First-principles data

Formula  Space group  Method  Density of states within about 0.2 eV of the Fermi level [states/eV per atom]  Mean Fermi velocity [10⁵ m/s]
MoRh2Zn  No. 139  M11-L  0.556  3.009